First-principles data

Task: estimate the r²SCAN result for NbOI2-type monolayer NbOI2 (at +2% strain along the halogen-bridged axis with the other axis held, uniform polarization reversal at fixed lattice) (remark: not checked against measurements).
Answer: switching barrier 22.84 meV per 8-atom cell